We ran r2SCAN+U on Na3PuBr6 (space group R3) and found that its volume per atom is 32 Å³ per atom. When PbB2S4 (space group Cccm, No. 66) is calculated with DFT (r2SCAN), the r2SCAN gap without SOC is 2.33 eV. We ran DFT (r2SCAN) on Nb2AuC (space group R-3m, No. 166) and found that its avg. Im ε_inter for λ from 800 to 2500 nm is 32. We ran r2SCAN+rVV10 on OsOF5 (space group Pna21) and found that its E_form is -1.8 eV atom⁻¹.